{"formula": "[RuF(H2O)5]⁺ dissolved in water", "case": "octahedral, S = 0", "xc": "ωB97M-V/SMD//B3LYP-D4 with 12 explicit outer waters", "total IAO charge on the outer water molecules [e]": 0.32}
{"formula": "aqueous [Hf(O2)(OH)3(H2O)2]⁻ ion", "case": "pentagonal bipyramidal, singlet, ligand bound by 2 O; ligand, in any protonation state: peroxide", "xc": "ωB97M-V/SMD//B3LYP-D4 with 12 explicit outer waters", "total IAO charge on the outer water molecules [e]": -0.39}
{"formula": "[MoO2(C4H3O5)(OH)]²⁻ in aqueous solution", "case": "octahedral, singlet, ligand bound by 1 alcohol O and 2 carboxyl O; ligand, in any protonation state: L-malate", "xc": "ωB97M-V/SMD//B3LYP-D4 with 12 explicit outer waters", "total IAO charge on the outer water molecules [e]": -0.47}
{"formula": "[FeCl(OH)(H2O)4]⁺ dissolved in water", "case": "octahedral, spin multiplicity 6", "xc": "ωB97M-V/SMD//B3LYP-D4 with 12 explicit outer waters", "total IAO charge on the outer water molecules [e]": 0.44}
{"formula": "[MoOF5]²⁻ in aqueous solution", "case": "octahedral structure, 2S + 1 = 2", "xc": "ωB97M-V/SMD//B3LYP-D4 with 12 explicit outer waters", "total IAO charge on the outer water molecules [e]": -0.32}
{"formula": "[Co(H3SiO4)(H2O)5]²⁺ dissolved in water", "case": "octahedral, singlet, ligand bound by 1 O, protonated at O ×3; ligand, in any protonation state: silicate", "xc": "ωB97M-V/SMD//B3LYP-D4 with 12 explicit outer waters", "total IAO charge on the outer water molecules [e]": 0.83}
{"formula": "aqueous [NbO(C3H2O4)(OH)2(H2O)]⁻", "case": "octahedral, singlet, ligand bound by 2 carboxyl O; ligand, in any protonation state: malonate", "xc": "ωB97M-V/SMD//B3LYP-D4 with 12 explicit outer waters", "total IAO charge on the outer water molecules [e]": -0.23}
{"formula": "[Mn(NH3)(H2O)5]²⁺ dissolved in water", "case": "octahedral, spin multiplicity 6", "xc": "ωB97M-V/SMD//B3LYP-D4 with 12 explicit outer waters", "total IAO charge on the outer water molecules [e]": 0.52}